{"formula": "amorphous In-Zn-O with In:Zn = 1:5", "case": "17 O atoms (those within 4 Å of the defect) at an O vacancy holding two H (charge 0; as two H on metals; the missing O was bonded to 2 In and 2 Zn; nearest metals Zn at 1.9 Å, In at 2.2 Å, In at 2.5 Å, Zn at 2.7 Å and Zn at 3.6 Å)", "xc": "r2SCAN", "remark": "not checked against measurements; a learned potential made the glass", "site-averaged initial-state O 1s CLBE shift relative to the same sites without the defect [eV]": 0.03}
{"formula": "amorphous Ga-Zn oxide (Ga:Zn = 1:2)", "case": "20 non-hydroxyl O atoms (those within 4 Å of the defect) at an O vacancy holding two H (charge +2; as one H on metal and a hydroxyl; the missing O was bonded to 4 Zn; nearest metals Zn at 1.8 Å, Zn at 1.9 Å, Zn at 2.1 Å, Zn at 2.4 Å and Zn at 3.4 Å)", "xc": "r2SCAN", "remark": "not checked against measurements; a learned potential made the glass; without the cell's charged background, about 0.2 eV higher per unit of positive charge", "site-averaged initial-state O 1s CLBE shift relative to the same sites without the defect [eV]": 0.07}
{"formula": "amorphous In-Ga-Zn oxide (In:Ga:Zn = 3:1:2)", "case": "15 O atoms (those within 4 Å of the defect) at an O vacancy holding one H (charge -1; as H on metal; the missing O was bonded to 1 In and 2 Zn; nearest metals Zn at 1.8 Å, Zn at 2.0 Å, In at 2.1 Å, In at 3.3 Å and Ga at 3.4 Å)", "xc": "r2SCAN", "remark": "not checked against measurements; a learned potential made the glass; it may ionize in a larger cell; metals trap two of the electrons, and in HSE06 such forms are almost never as stable as charge +1; without the cell's charged background, about 0.2 eV higher per unit of positive charge", "site-averaged initial-state O 1s CLBE shift relative to the same sites without the defect [eV]": -0.10}
{"formula": "amorphous Ga-Zn-O with Ga:Zn = 1:5", "case": "12 non-hydroxyl O atoms (those within 4 Å of the defect) at interstitial H (charge +1; as a hydroxyl; nearest metals Zn at 2.4 Å, Zn at 2.5 Å, Zn at 2.6 Å, Zn at 2.8 Å and Zn at 2.8 Å)", "xc": "r2SCAN", "remark": "not checked against measurements; a learned potential made the glass; without the cell's charged background, about 0.2 eV higher per unit of positive charge", "site-averaged initial-state O 1s CLBE shift relative to the same sites without the defect [eV]": 0.10}
{"formula": "amorphous Ga-Zn oxide (Ga:Zn = 5:1)", "case": "14 O atoms (those within 4 Å of the defect) at an O vacancy (charge +2; the missing O was bonded to 2 Ga and 2 Zn; nearest metals Ga at 2.2 Å, Ga at 2.4 Å, Zn at 2.5 Å, Zn at 2.8 Å and Ga at 3.4 Å)", "xc": "r2SCAN", "remark": "not checked against measurements; a learned potential made the glass; without the cell's charged background, about 0.2 eV higher per unit of positive charge", "site-averaged initial-state O 1s CLBE shift relative to the same sites without the defect [eV]": 0.46}
{"formula": "amorphous In-Zn-O with In:Zn = 2:1", "case": "9 non-hydroxyl O atoms (those within 4 Å of the defect) at interstitial H (charge +1; as a hydroxyl; nearest metals Zn at 2.5 Å, In at 2.6 Å, In at 2.7 Å, In at 3.1 Å and Zn at 3.1 Å)", "xc": "r2SCAN", "remark": "not checked against measurements; a learned potential made the glass; includes a lasting rearrangement of the glass; without the cell's charged background, about 0.2 eV higher per unit of positive charge", "site-averaged initial-state O 1s CLBE shift relative to the same sites without the defect [eV]": -0.07}
{"formula": "amorphous phase of InGaZnO4 (3 K/ps quench)", "case": "13 non-hydroxyl O atoms (those within 4 Å of the defect) at interstitial H (charge +1; as a hydroxyl; nearest metals Ga at 2.4 Å, Zn at 2.5 Å, In at 2.9 Å, Zn at 3.0 Å and Ga at 3.3 Å)", "xc": "r2SCAN", "remark": "not checked against measurements; a learned potential made the glass; without the cell's charged background, about 0.2 eV higher per unit of positive charge", "site-averaged initial-state O 1s CLBE shift relative to the same sites without the defect [eV]": 0.03}
{"formula": "amorphous In-Ga-O with In:Ga = 1:1", "case": "12 non-hydroxyl O atoms (those within 4 Å of the defect) at interstitial H (charge -1; as a hydroxyl; nearest metals In at 2.5 Å, In at 2.5 Å, In at 2.6 Å, In at 2.8 Å and Ga at 3.0 Å)", "xc": "r2SCAN", "remark": "not checked against measurements; a learned potential made the glass; metals trap two of the electrons, and in HSE06 such forms are almost never as stable as charge +1; includes a lasting rearrangement of the glass; without the cell's charged background, about 0.2 eV higher per unit of positive charge", "site-averaged initial-state O 1s CLBE shift relative to the same sites without the defect [eV]": 0.05}
{"formula": "amorphous indium gallium zinc oxide with an atomic ratio of In:Ga:Zn = 1:2:1", "case": "17 O atoms (those within 4 Å of the defect) at an O vacancy holding two H (charge 0; as two H on metals; the missing O was bonded to 1 In, 1 Ga and 1 Zn; nearest metals Zn at 1.8 Å, Ga at 2.1 Å, In at 2.6 Å, Ga at 3.1 Å and Ga at 3.2 Å)", "xc": "r2SCAN", "remark": "not checked against measurements; a learned potential made the glass", "site-averaged initial-state O 1s CLBE shift relative to the same sites without the defect [eV]": -0.04}
{"formula": "amorphous In-Ga-Zn oxide (In:Ga:Zn = 2:1:1)", "case": "99 O atoms, defect-free, quenched sample 8", "xc": "r2SCAN", "remark": "not checked against measurements; a learned potential made the glass", "initial-state ΔBE(O 1s), avg. of the 8 atoms bonded to 4 In vs. avg. of all O [eV]": -0.07, "average initial-state O 1s binding energy shift of the 6 atoms bonded to 1 In and 2 Ga, relative to the average over all O atoms [eV]": -0.06, "site-averaged initial-state O 1s core-electron binding energy (CEBE) shift in the 1 In + 2 Ga + 1 Zn coordination environment (5 sites, zero at the mean of all O) [eV]": 0.54, "site-averaged initial-state O 1s core-electron binding energy (CEBE) shift in the 1 In + 1 Ga + 1 Zn coordination environment (11 sites, zero at the mean of all O) [eV]": -0.19, "site-averaged initial-state O 1s core-electron binding energy (CEBE) shift in the 1 In + 1 Ga + 2 Zn coordination environment (6 sites, zero at the mean of all O) [eV]": 0.13}
{"formula": "amorphous In-Ga-O with In:Ga = 2:1", "case": "108 O atoms, defect-free quenched configuration #5", "xc": "r2SCAN", "remark": "not checked against measurements; a learned potential made the glass", "average initial-state O 1s binding energy shift of the 24 atoms bonded to 2 In and 1 Ga, relative to the average over all O atoms [eV]": -0.07, "average initial-state O 1s binding energy shift of the 9 atoms bonded to 2 In and 2 Ga, relative to the average over all O atoms [eV]": 0.20, "initial-state ΔBE(O 1s), avg. of the 8 atoms bonded to 3 In vs. avg. of all O [eV]": -0.28, "average initial-state O 1s binding energy shift of the 37 atoms bonded to 3 In and 1 Ga, relative to the average over all O atoms [eV]": 0.12, "initial-state ΔBE(O 1s), avg. of the 15 atoms bonded to 4 In vs. avg. of all O [eV]": -0.06, "average initial-state O 1s binding energy shift of the 13 atoms bonded to 1 In and 2 Ga, relative to the average over all O atoms [eV]": -0.15}
{"formula": "amorphous indium gallium zinc oxide with an atomic ratio of In:Ga:Zn = 1:1:4", "case": "11 O atoms (those within 4 Å of the defect) at an O vacancy holding one H (charge -1; as H on metal; the missing O was bonded to 1 In and 3 Zn; nearest metals Zn at 1.7 Å, Zn at 1.9 Å, Zn at 2.0 Å, In at 2.4 Å and Zn at 3.6 Å)", "xc": "r2SCAN", "remark": "not checked against measurements; a learned potential made the glass; it may ionize in a larger cell; metals trap two of the electrons, and in HSE06 such forms are almost never as stable as charge +1; includes a lasting rearrangement of the glass; without the cell's charged background, about 0.2 eV higher per unit of positive charge", "site-averaged initial-state O 1s CLBE shift relative to the same sites without the defect [eV]": -0.17}
{"formula": "amorphous indium gallium zinc oxide with an atomic ratio of In:Ga:Zn = 1:3:6", "case": "14 non-hydroxyl O atoms (those within 4 Å of the defect) at interstitial H (charge +1; as a hydroxyl; nearest metals Zn at 2.4 Å, Zn at 2.4 Å, Zn at 2.5 Å, Ga at 2.6 Å and Zn at 2.6 Å)", "xc": "r2SCAN", "remark": "not checked against measurements; a learned potential made the glass; without the cell's charged background, about 0.2 eV higher per unit of positive charge", "site-averaged initial-state O 1s CLBE shift relative to the same sites without the defect [eV]": -0.12}
{"formula": "amorphous In-Ga-Zn oxide (In:Ga:Zn = 2:1:3)", "case": "13 O atoms (those within 4 Å of the defect) at an O vacancy (charge 0; the missing O was bonded to 2 In and 2 Zn; nearest metals In at 1.6 Å, Zn at 1.8 Å, In at 2.3 Å, Zn at 2.5 Å and Zn at 3.4 Å)", "xc": "r2SCAN", "remark": "not checked against measurements; a learned potential made the glass", "site-averaged initial-state O 1s CLBE shift relative to the same sites without the defect [eV]": -0.01}
{"formula": "amorphous indium gallium zinc oxide with an atomic ratio of In:Ga:Zn = 3:2:1", "case": "14 O atoms (those within 4 Å of the defect) at an O vacancy (charge 0; the missing O was bonded to 3 In; nearest metals In at 1.9 Å, In at 1.9 Å, In at 2.5 Å, In at 3.0 Å and Ga at 3.4 Å)", "xc": "r2SCAN", "remark": "not checked against measurements; a learned potential made the glass", "site-averaged initial-state O 1s CLBE shift relative to the same sites without the defect [eV]": 0.06}
{"formula": "amorphous In-Ga oxide (In:Ga = 1:2)", "case": "16 non-hydroxyl O atoms (those within 4 Å of the defect) at interstitial H (charge +1; as a hydroxyl; nearest metals Ga at 2.6 Å, Ga at 2.6 Å, Ga at 2.7 Å, Ga at 3.1 Å and In at 3.3 Å)", "xc": "r2SCAN", "remark": "not checked against measurements; a learned potential made the glass; includes a lasting rearrangement of the glass; without the cell's charged background, about 0.2 eV higher per unit of positive charge", "site-averaged initial-state O 1s CLBE shift relative to the same sites without the defect [eV]": 0.17}
{"formula": "amorphous In-Zn-O with In:Zn = 1:3", "case": "12 non-hydroxyl O atoms (those within 4 Å of the defect) at interstitial H (charge +1; as a hydroxyl; nearest metals Zn at 2.4 Å, Zn at 2.5 Å, In at 2.6 Å, In at 2.7 Å and In at 2.7 Å)", "xc": "r2SCAN", "remark": "not checked against measurements; a learned potential made the glass; without the cell's charged background, about 0.2 eV higher per unit of positive charge", "site-averaged initial-state O 1s CLBE shift relative to the same sites without the defect [eV]": 0.11}
{"formula": "amorphous In2O3", "case": "13 O atoms (those within 4 Å of the defect) at an O vacancy holding one H (charge +1; as H on metal; the missing O was bonded to 3 In; nearest metals In at 2.1 Å, In at 2.2 Å, In at 2.3 Å, In at 3.1 Å and In at 3.2 Å)", "xc": "r2SCAN", "remark": "not checked against measurements; a learned potential made the glass; without the cell's charged background, about 0.2 eV higher per unit of positive charge", "site-averaged initial-state O 1s CLBE shift relative to the same sites without the defect [eV]": 0.10}
{"formula": "amorphous Ga-Zn-O with Ga:Zn = 2:1", "case": "13 non-hydroxyl O atoms (those within 4 Å of the defect) at interstitial H (charge -1; as a hydroxyl; nearest metals Zn at 2.4 Å, Ga at 2.4 Å, Ga at 2.4 Å, Zn at 2.5 Å and Ga at 2.6 Å)", "xc": "r2SCAN", "remark": "not checked against measurements; a learned potential made the glass; metals trap two of the electrons; includes a lasting rearrangement of the glass; without the cell's charged background, about 0.2 eV higher per unit of positive charge", "site-averaged initial-state O 1s CLBE shift relative to the same sites without the defect [eV]": 0.05}
{"formula": "amorphous indium gallium zinc oxide with an atomic ratio of In:Ga:Zn = 2:3:1", "case": "10 non-hydroxyl O atoms (those within 4 Å of the defect) at interstitial H (charge -1; as a hydroxyl; nearest metals Ga at 2.4 Å, Ga at 2.8 Å, Zn at 2.8 Å, In at 2.9 Å and In at 3.1 Å)", "xc": "r2SCAN", "remark": "not checked against measurements; a learned potential made the glass; it may ionize in a larger cell; metals trap two of the electrons, and in HSE06 such forms are almost never as stable as charge +1; includes a lasting rearrangement of the glass; without the cell's charged background, about 0.2 eV higher per unit of positive charge", "site-averaged initial-state O 1s CLBE shift relative to the same sites without the defect [eV]": -0.04}
{"formula": "amorphous In-Ga-Zn oxide (In:Ga:Zn = 3:1:1)", "case": "12 non-hydroxyl O atoms (those within 4 Å of the defect) at interstitial H (charge -1; as a hydroxyl; nearest metals Zn at 2.6 Å, In at 2.9 Å, In at 2.9 Å, Ga at 3.0 Å and In at 3.1 Å)", "xc": "r2SCAN", "remark": "not checked against measurements; a learned potential made the glass; it may ionize in a larger cell; metals trap two of the electrons, and in HSE06 such forms are almost never as stable as charge +1; without the cell's charged background, about 0.2 eV higher per unit of positive charge", "site-averaged initial-state O 1s CLBE shift relative to the same sites without the defect [eV]": -0.07}
{"formula": "amorphous In-Zn-O with In:Zn = 1:1", "case": "14 O atoms (those within 4 Å of the defect) at an O vacancy holding one H (charge -1; as H on metal; the missing O was bonded to 1 In and 3 Zn; nearest metals Zn at 2.2 Å, Zn at 2.2 Å, Zn at 2.2 Å, In at 2.3 Å and Zn at 2.7 Å)", "xc": "r2SCAN", "remark": "not checked against measurements; a learned potential made the glass; it may ionize in a larger cell; metals trap two of the electrons, and in HSE06 such forms are almost never as stable as charge +1; without the cell's charged background, about 0.2 eV higher per unit of positive charge", "site-averaged initial-state O 1s CLBE shift relative to the same sites without the defect [eV]": 0.10}
{"formula": "amorphous In-Zn-O with In:Zn = 5:1", "case": "21 O atoms (those within 4 Å of the defect) at an O vacancy with one H 3.7 Å away (charge -1; as H on metal; the missing O was bonded to 3 In; the metals nearest to the vacant site are In at 1.9 Å, In at 2.0 Å, In at 2.4 Å, In at 2.7 Å and Zn at 4.0 Å)", "xc": "r2SCAN", "remark": "not checked against measurements; a learned potential made the glass; the structure isn't a minimum in HSE06; it may ionize in a larger cell; metals trap two of the electrons, and in HSE06 such forms are almost never as stable as charge +1; without the cell's charged background, about 0.2 eV higher per unit of positive charge", "site-averaged initial-state O 1s CLBE shift relative to the same sites without the defect [eV]": -0.07}
{"formula": "amorphous indium gallium zinc oxide with an atomic ratio of In:Ga:Zn = 1:4:1", "case": "102 O atoms, defect-free quenched configuration #4", "xc": "r2SCAN", "remark": "not checked against measurements; a learned potential made the glass", "average initial-state O 1s binding energy shift of the 18 atoms bonded to 2 Ga and 1 Zn, relative to the average over all O atoms [eV]": -0.15, "initial-state ΔBE(O 1s), avg. of the 26 atoms bonded to 3 Ga vs. avg. of all O [eV]": 0.25, "average initial-state O 1s binding energy shift of the 3 atoms bonded to 2 In and 1 Ga, relative to the average over all O atoms [eV]": -0.51, "average initial-state O 1s binding energy shift of the 3 atoms bonded to 2 In and 2 Ga, relative to the average over all O atoms [eV]": 0.18, "site-averaged initial-state O 1s core-electron binding energy (CEBE) shift in the 2 In + 1 Ga + 1 Zn coordination environment (4 sites, zero at the mean of all O) [eV]": 0.05, "average initial-state O 1s binding energy shift of the 22 atoms bonded to 1 In and 2 Ga, relative to the average over all O atoms [eV]": -0.16}
{"formula": "amorphous In-Ga-Zn oxide (In:Ga:Zn = 5:1:6)", "case": "11 non-hydroxyl O atoms (those within 4 Å of the defect) at interstitial H (charge -1; as a hydroxyl; nearest metals In at 2.7 Å, Zn at 2.7 Å, Ga at 2.8 Å, Zn at 2.8 Å and Zn at 3.3 Å)", "xc": "r2SCAN", "remark": "not checked against measurements; a learned potential made the glass; it may ionize in a larger cell; metals trap two of the electrons, and in HSE06 such forms are almost never as stable as charge +1; without the cell's charged background, about 0.2 eV higher per unit of positive charge", "site-averaged initial-state O 1s CLBE shift relative to the same sites without the defect [eV]": -0.02}
{"formula": "amorphous In-Ga-Zn oxide (In:Ga:Zn = 1:3:2)", "case": "19 non-hydroxyl O atoms (those within 4 Å of the defect) at an O vacancy holding two H (charge +2; as one H on metal and a hydroxyl; the missing O was bonded to 2 Ga and 2 Zn; nearest metals Zn at 1.5 Å, Ga at 1.9 Å, Zn at 2.2 Å, Ga at 2.3 Å and Ga at 3.3 Å)", "xc": "r2SCAN", "remark": "not checked against measurements; a learned potential made the glass; without the cell's charged background, about 0.2 eV higher per unit of positive charge", "site-averaged initial-state O 1s CLBE shift relative to the same sites without the defect [eV]": 0.06}
{"formula": "am-Ga2O3", "case": "11 non-hydroxyl O atoms (those within 4 Å of the defect) at interstitial H (charge -1; as a hydroxyl; nearest metals Ga at 2.4 Å, Ga at 2.5 Å, Ga at 2.7 Å, Ga at 2.9 Å and Ga at 3.2 Å)", "xc": "r2SCAN", "remark": "not checked against measurements; a learned potential made the glass; metals trap two of the electrons; includes a lasting rearrangement of the glass; without the cell's charged background, about 0.2 eV higher per unit of positive charge", "site-averaged initial-state O 1s CLBE shift relative to the same sites without the defect [eV]": -0.15}